r²SCAN+rVV10 gives Li3AgRe4O8F16 in Pmm2 a D_calc of 5.24 g cm⁻³, a signed distance to the hull of all other phases (positive above) of 23 meV/atom and a cohesive energy (E_coh) of 4.66 eV per atom.
r²SCAN predicts that SiBS3 in P-3 has a D_calc of 2.14 g cm⁻³, a signed distance to the hull of all other phases (positive above) of 148 meV/atom and a cohesive energy (E_coh) of 4.44 eV per atom.